DFT results

magnesite (MgCO3) (R-3c), small electron polaron | DFT-r2SCAN | polaron stabilization energy 1.32 eV | E_c − E_t 3.68 eV | energy cost of the lattice distortion 2.36 eV | migration barrier 0.73 eV